Simulation summary

r²SCAN run on tetragonal SrMg2CoGa intermetallic in P4/mmm finished: average Bader charge of Sr = 1.24 e, average Bader charge of Mg = 1.20 e, average Bader charge of Co = -2.92 e, average Bader charge of Ga = -0.72 e
r2SCAN+rVV10 run on monoclinic CsLaHgI6 (cesium lanthanum mercury iodide) in C2 finished: Vzz(Cs) = -1.75 ×10²¹ V/m², electric field gradient asymmetry η at the cesium nucleus = 0.63, absolute value of eQV_zz/h at the cesium nucleus = 0.145 MHz, highest nuclear quadrupole resonance frequency of cesium = 0.030 MHz, Vzz(La) = -9.23 ×10²¹ V/m², electric field gradient asymmetry η at the lanthanum nucleus = 0.10